Computed values

We ran DD-PBE0 on HSE06 geometries on a selenium dopant on an oxygen site (Se<sub>O</sub>) in InGaZnO<sub>4</sub> (space group P2/m, #10) (row-wise ordering of Ga and Zn, pseudo-Cs defect with charge q = +1 and electron spin S = 1/2, O lattice site with a coordination shell of 2 Ga and 2 Zn at ⟨d⟩ = 2.03 Å) (remark: this charge is never the stable one) and found that its integrated spin density summed over all Ga sites is -0.01 electrons, its integrated spin density summed over all In sites is 0.00 electrons, its integrated spin density summed over all O sites is 0.39 electrons, its integrated spin density summed over all Se sites is 0.56 electrons and its integrated spin density summed over all Zn sites is 0.06 electrons.

When the silicon–vacancy complex (Si<sub>Ga</sub>–V<sub>Ga</sub>) in GaN (charge state +1, total spin 3/2, approximate point group C1) is calculated with DD-PBE0 on HSE06 geometries (remark: a state with opposed spins is lower; the ground state is unsure), the integrated spin density summed over all Ga sites is -0.03 electrons, the integrated spin density summed over all N sites is 3.03 electrons and the integrated spin density summed over all Si sites is 0.00 electrons.